orthorhombic RuMo (Pmmn, no. 59) | TM | electronic density of states near the Fermi level (within about 0.2 eV): 0.960 states/eV per atom | average electron speed at the Fermi level: 4.105 10⁵ m/s
BeZnPb2As4 (I-42m) | DFT-HSE06 | electronic density of states near the Fermi level (within about 0.2 eV): 0.025 states/eV per atom